We ran r²SCAN on orthorhombic CaTe2O5 (Pbcn) and found that its avg. Bader charge (Ca) is 1.64 e, its avg. Bader charge (Te) is 2.36 e and its avg. Bader charge (O) is -1.27 e.

We ran r2SCAN+U on monoclinic Fe2ZrF8 (iron zirconium fluoride) (C2/m) and found that its avg. Bader charge (Fe) is 1.63 e, its avg. Bader charge (Zr) is 2.90 e and its avg. Bader charge (F) is -0.77 e.

We ran r²SCAN on orthorhombic La3Ni2Rh2Ge4 (lanthanum nickel rhodium germanide) (Immm) and found that its avg. Bader charge (La) is 1.54 e, its avg. Bader charge (Ni) is -0.62 e, its avg. Bader charge (Rh) is -0.64 e and its avg. Bader charge (Ge) is -0.53 e.

We ran r²SCAN on tetragonal Zr2TiAgN (zirconium titanium silver nitride) (P4/mmm) and found that its avg. Bader charge (Zr) is 1.44 e, its avg. Bader charge (Ti) is 1.10 e, its avg. Bader charge (Ag) is -1.88 e and its avg. Bader charge (N) is -2.10 e.

We ran r²SCAN on monoclinic ZrGa2Al3 intermetallic (C2/c) and found that its avg. Bader charge (Zr) is 1.07 e, its avg. Bader charge (Ga) is -1.03 e and its avg. Bader charge (Al) is 0.33 e.

We ran r²SCAN on cubic YMgPdIn intermetallic (F-43m) and found that its avg. Bader charge (Y) is 1.57 e, its avg. Bader charge (Mg) is 1.53 e, its avg. Bader charge (Pd) is -1.73 e and its avg. Bader charge (In) is -1.36 e.

We ran r2SCAN+rVV10 on orthorhombic Cs4Cl3F (Cmmm) and found that its avg. Bader charge (Cs) is 0.86 e, its avg. Bader charge (Cl) is -0.85 e and its avg. Bader charge (F) is -0.90 e.

When hexagonal Ba4Ge3S9Cl2 (P6_3) is calculated with r2SCAN+rVV10, the avg. Bader charge (Ba) is 1.56 e, the avg. Bader charge (Ge) is 1.40 e, the avg. Bader charge (S) is -0.98 e and the avg. Bader charge (Cl) is -0.81 e.

We ran r²SCAN on SrCa12 (I4/mmm) and found that its avg. Bader charge (Sr) is 1.22 e.

When orthorhombic K2Hg(BrO3)2(NO3)2 (Pnnm) is calculated with r²SCAN, the avg. Bader charge (K) is 0.90 e, the avg. Bader charge (Hg) is 1.26 e, the avg. Bader charge (N) is 0.89 e, the avg. Bader charge (Br) is 2.11 e and the avg. Bader charge (O) is -0.75 e.

We ran r²SCAN on Na2HBO2 (Cmcm) and found that its avg. Bader charge (Na) is 0.87 e, its avg. Bader charge (H) is -0.72 e, its avg. Bader charge (B) is 2.27 e and its avg. Bader charge (O) is -1.65 e.

We ran r²SCAN on tetragonal La2Rh3PdP4 (lanthanum rhodium palladium phosphide) (P-4m2) and found that its avg. Bader charge (La) is 1.61 e, its avg. Bader charge (Rh) is -0.37 e, its avg. Bader charge (Pd) is -0.26 e and its avg. Bader charge (P) is -0.46 e.